clean C54-TiSi₂(001) relative to a-SiO₂ with a surface coverage of 4.1 OH nm⁻², initial uptake of bis(acetylacetonato)dicarbonylruthenium with no inhibitor, under 10 Pa of precursor
functional: transition-state theory on rev-vdW-DF2//r²SCAN+rVV10 (no better than guessing on published processes)
remark: this method missed its lab check on sticking probabilities; first steps on ideal surfaces, not a film's selectivity; one patch of a glass that a learned potential made; the slab has a lower form; this approach missed its lab check on selectivity; uptake on SiO2 is rough; uptake on TiSi2(001) may be too high
log10 of the uptake rate on TiSi₂(001) over that on SiO₂ at 250 °C: 11.5
log10 of the uptake rate on TiSi₂(001) over that on SiO₂ at 350 °C: 10.0